{"formula": "Cu2LiSi", "sg": "Fm-3m", "case": "r2SCAN lattice parameters and atomic positions", "xc": "LAK + Boltzmann transport with a constant mean free path", "remark": "not checked against measurements", "transverse orbital magnetoresistance Δρ/ρ (averaged over three axes, with field times mean free path at 100 T nm) [%]": 0.58, "transverse orbital magnetoresistance Δρ/ρ (averaged over three axes, with field times mean free path at 1000 T nm) [%]": 17, "longitudinal orbital magnetoresistance Δρ/ρ (averaged over three axes, with field times mean free path at 100 T nm) [%]": 0.29, "longitudinal orbital magnetoresistance Δρ/ρ (averaged over three axes, with field times mean free path at 1000 T nm) [%]": 12}